Calculated properties

## monoclinic ZrO2 (P21/c), Ge on Zr's site next to N on O's site, charge -1, at a 4-fold site of O, C1 symmetry
RPBE at r2SCAN's lattice results
bond length N-Ge (at the defect): 1.918 Å

## the gas-phase dissociative ionization e⁻ + Zr(SH)4 → Zr(SH)3⁺ + SH + 2 e⁻
ωB97M-V//ωB97X-D3(BJ) results
remark: not checked against measurements
thermochemical threshold energy at 0 K: 10.82 eV

## Ti(N(CH3)2)Cl2 adsorbed on Si/Ti-terminated C54-TiSi2(131) (axes a < b < c)
rev-vdW-DF2 results
remark: this method missed its lab check
formation energy (against Ti(s), CH4(g), NH3(g), HCl(g) and H2(g)): -4.77 eV

## polar orthorhombic (Pca21) HfO2 with N on 3.12% of the anion sites and compensating vacancies on 1.56% of the O sites, (001) film at +2% biaxial strain, Hf32O61N2 cell, single domain, axis 1 the long one and 3 along the polarization as counted from fluorite
PBEsol results
remark: not checked against measurements
elastic constant C44: 82 GPa
elastic constant C55: 72 GPa
elastic constant C66: 104 GPa

## gaseous ZnC15H28N2Si, the monomer of Zn2(C14H25N2Si)2(Me)2 (C14H25N2Si has SMILES CC(C)C(C)(C)[Si](C)(C)[N-]Cc1ccccn1), from the crystal with space group P21/c, 2 formula units per primitive cell
rev-vdW-DF2 results
dipole moment: 4.93 D

## rocksalt-structured GaN with substitutional Sc at a cation fraction of 66.7%, σ = 0, single SQS configuration, Sc<sub>32</sub>Ga<sub>16</sub>N<sub>48</sub>
r2SCAN results
remark: the same calculation in r2SCAN+rVV10 missed its lab check
energy relative to the wurtzite phase: 4.0 meV per formula unit

## the gas-phase dissociative electron attachment e⁻ + Mo(C2H4) → Mo⁻ + C2H4
PBE0-D3(BJ)//ωB97X-D3(BJ) results
remark: not checked against measurements
thermochemical threshold energy at 0 K: 0.53 eV

## amorphous Si3N4 with 4.3 NH2 and 4.3 NH per nm², tetrakis(dimethylamido)hafnium adsorbed on a full inhibitor layer of butyltrihydroxysilane (bound by Si(nBu)(OH)3 + NH2* → SiC4H11O3* + NH3; 3.4 per nm²), less one molecule per cell,, 1.16 nm² cell, gas at 10 Pa
transition-state theory on rev-vdW-DF2//r2SCAN+rVV10 results
remark: not checked against measurements; one patch of a glass that a learned potential made; the reference layer relaxed to a lower form; the slab has a lower form; with estimated vibrations
log10 of the equilibrium fractional coverage by the intact molecule, ignoring reactions (250 °C): -4.6

## polar orthorhombic (Pca21) HfO2 with Pb on 6.25% of the cation sites and compensating vacancies on 3.12% of the O sites, stress-free, one quasi-random Hf30Pb2O62 cell, single domain, axis 1 the long one and 3 along the polarization as counted from fluorite
r2SCAN+rVV10 results
clamped-ion piezoelectric constant e33: 0.62 C/m²
internal-strain part of the piezoelectric constant e33: -1.91 C/m²
clamped-ion elastic constant C33: 425 GPa

## Ru(0001), with a quarter layer of O in hcp hollows (2×2), surface Ru atom (bonded to 9 Ru, and to Cl of the adsorbate; 1.2 Å below the adsorbate-free surface's top heavy atom; one of 3 alike) beside reacted SiHCl3 (split into Cl2Si (on O and Ru), H (on Ru) and Cl (on Ru)), coverage 0.99 per nm²
r2SCAN ΔSCF on r2SCAN+rVV10 geometries results
remark: its lab check passed, but had no case like this; other products may be lower
core-level Ru 3d5/2 binding energy (from the Fermi level, calibrated to one measured line): 279.71 eV
core-level Ru 3d5/2 binding-energy shift (relative to the substrate's own line): -0.28 eV
initial-state part of the Ru 3d5/2 shift (relative to the substrate's own line): -0.25 eV
final-state (screening) part of the Ru 3d5/2 shift (relative to the substrate's own line): -0.03 eV

## gas-phase electron-impact dissociative ionization RuH(CO)<sub>4</sub> + e⁻ → CO⁺ + RuH(CO)<sub>3</sub> + 2e⁻
PBE0-D3(BJ)//ωB97X-D3(BJ) results
remark: not checked against measurements
thermochemical threshold energy at 0 K: 15.51 eV

## cubic TiN (Fm-3m), free-standing (100) slab, 0.64 nm thick,, 3-atomic-layer-thick film
RPBE on rescaled r2SCAN geometries results
remark: not checked against measurements
excess energy over the bulk crystal (0 K): 0.191 eV/atom
excess energy per nominal surface area (0 K): 1.00 J/m²